{"formula": "bixbyite-structure Y2O3(111) surface hydroxylated with 3.1 bridge-bonded OH per nm²", "case": "reaction O-H* + MoO2Cl2 → O-MoO2Cl* + HCl (first ligand exchange), surface supercell of 1.94 nm²", "xc": "r²SCAN+rVV10", "formed Mo-O bond length in the final state (FS) [Å]": 1.75}
{"formula": "gas-phase reaction Mo(NH2)6 → Mo(NH2)5 + NH2", "xc": "ωB97M-V//PBE0-D3(BJ)", "remark": "not checked against measurements", "bond strength as the dissociation enthalpy at T = 298 K [kJ mol⁻¹]": 137.0, "Gibbs free energy change of the reaction at 298 K and 1 bar [kJ mol⁻¹]": 76, "Gibbs free energy change of the reaction at 500 K and 1 bar [kJ mol⁻¹]": 34, "Gibbs free energy change of the reaction at 700 K and 1 bar [kJ mol⁻¹]": -7}
{"formula": "Mg3TiNi2", "sg": "Fd-3m, #227", "case": "r2SCAN-relaxed structure", "xc": "r²SCAN + Boltzmann transport with a constant mean free path", "remark": "not checked against measurements", "three-axis average of the transverse orbital MR at a field-mean free path product of 100 T nm [%]": 1.5, "three-axis average of the transverse orbital MR at a field-mean free path product of 1000 T nm [%]": 42, "orbital contribution to the longitudinal magnetoresistance at Bλ = 100 T nm, averaged over x, y and z [%]": 0.67, "orbital contribution to the longitudinal magnetoresistance at Bλ = 1000 T nm, averaged over x, y and z [%]": 18}
{"formula": "CrB-type ZrAl", "sg": "Cmcm, #63", "case": "(010) single crystal, transport along [100], fully diffuse surface scattering (p = 0)", "xc": "r²SCAN + a Boltzmann size-effect model", "remark": "not checked against measurements; its bulk resistivity comes from a calculation that missed its lab check", "electrical resistivity at T = 295 K for a square cross-section interconnect line with 5 nm width [uOhm cm]": 25.9, "electrical resistivity at T = 295 K for a square cross-section interconnect line with 10 nm width [uOhm cm]": 21.4, "electrical resistivity at T = 295 K for a square cross-section interconnect line with 20 nm width [uOhm cm]": 19.2}
{"formula": "hydrogen-terminated silicon (100)-(2×1) with one hydrogen atom at each end of every dimer", "case": "band of the rock of CH3 bonded to C (mixed with the C-C stretch of CH3 bonded to C; N-C stretch of CH3 bonded to N; the 3rd highest in wavenumber of 4 such; one mode per cell) at the reacting site after the step Si-H* + Hf(NEtMe)4 → Si-Hf(NEtMe)3* + HNEtMe, simulation cell of 1.2 nm²", "xc": "rev-vdW-DF2", "remark": "the product may have lower forms", "harmonic frequency ω [cm-1]": 983}
{"formula": "cyclo[C(CH3)CH2CH2CH2CH]_ads → cyclo[C(CH3)CH2CH2CHCH]_ads + H_ads at the ruthenium (0001) surface", "xc": "harmonic transition-state theory on r²SCAN+rVV10//rev-vdW-DF2", "remark": "the same calculation in rev-vdW-DF2 missed its lab check on barriers", "log10(k_1/s⁻¹), forward step, T = 200 °C": 11.2, "log10(k_1/s⁻¹), forward step, T = 300 °C": 11.6, "log10(k_1/s⁻¹), forward step, T = 400 °C": 11.8, "log₁₀(k_−1/s⁻¹), reverse step, per site with θ = 1 for each reacting adsorbate, T = 300 °C": 6.5, "log10 of the reaction probability per gas-surface collision at 300 °C": 0.0}
{"formula": "polar orthorhombic HfO2", "sg": "Pca2_1, #29", "case": "Lu-on-Hf substitution, spin magnetic moments of 1 and 0 μB in charge states 0 and -1, respectively", "xc": "HSE06", "remark": "the same atoms are lower as another defect; from an extrapolated curve; such barriers missed their lab check, and real ones can be far lower", "classical barrier for hole capture at charge state -1 (configuration-coordinate diagram) [eV]": 0.05, "Marcus-theory energy barrier to hole capture, initial charge -1 [eV]": 0.07}
{"formula": "gas-phase electron-impact dissociative ionization e + Mg(OAc)2 → Mg(OAc)⁺ + OAc + 2e", "xc": "ωB97M-V//ωB97X-D3(BJ)", "remark": "not checked against measurements", "E_th (thermochemical, 0 K) [eV]": 12.30}
{"formula": "porous organosilicate glass (SiCOH) with a CH3:Si ratio of 2:3 (Si27C18O45H54 model)", "case": "one CH4 molecule, at one cell's lowest site, centred 2.9 Å from the nearest atom of the undisturbed glass, closest contacts H to H 2.53 Å and H to H 2.56 Å, at rest", "xc": "r²SCAN+rVV10", "remark": "the glass is a bond-switching model", "net Bader charge on the molecule [e]": -0.01, "longest intramolecular bond length [Å]": 1.093, "maximum atomic displacement of the glass [Å]": 0.17, "distortion energy of the glass matrix [eV]": 0.00}
{"formula": "reaction MoO2(CH3)Cl* + H* → MoO2Cl* + CH4* on the Mo(321) surface", "xc": "harmonic transition-state theory on rev-vdW-DF2", "remark": "this method missed its lab check on barriers; the saddle is only one stage's, and another may be higher; DFT didn't follow the whole path", "log10 of the forward reaction rate per site in s⁻¹ at unit coverages and 200 °C": -0.3, "log10 of the forward reaction rate per site in s⁻¹ at unit coverages and 300 °C": 2.0, "log10 of the forward reaction rate per site in s⁻¹ at unit coverages and 400 °C": 3.7, "log₁₀(k_−1/s⁻¹), reverse step, per site with θ = 1 for each reacting adsorbate, T = 300 °C": 3.9}
{"formula": "a single Cu adatom at a close-packed step, with Sn in every second site of its edge, of Cu(100)", "xc": "transition-state theory on RPBE with r²SCAN+rVV10's prefactor", "remark": "the same calculation in r2SCAN+rVV10 missed its lab check on barriers; the adatom is metastable, as it's lower once it enters or rearranges the surface; the added element's arrangement is assumed", "per-path rate constant for adatom hopping on the terrace at 25 °C [s⁻¹]": 8700, "per-path rate constant for adatom hopping on the terrace at 100 °C [s⁻¹]": 470000, "per-path rate constant for adatom hopping on the terrace at 250 °C [s⁻¹]": 4.4e+07, "per-path rate constant for adatom hopping on the terrace at 400 °C [s⁻¹]": 5.5e+08}
{"formula": "CH3I/Ni(111) adsorption system", "xc": "rev-vdW-DF2", "change in zero-point energy upon adsorption [eV]": 0, "net charge of the adsorbed species by Bader analysis [e]": 0.14, "work function change upon adsorption at one adsorbate per 0.85 nm² [eV]": -1.09, "highest harmonic vibrational frequency of the adsorbate [cm-1]": 3103}